Compound & Space group & System & Theory & Density of states N(E) averaged over approximately E$_F$ ± 0.2 eV [states/eV per atom] & E$_{strain}$ [meV atom⁻¹] & avg. in-plane stress (+ = tension) [GPa] \\
\hline
Pd2Si & P-62m & -1% biaxial strain in the (11-20) plane & HSE06 & 0.161 & 1.495 & -1.733 \\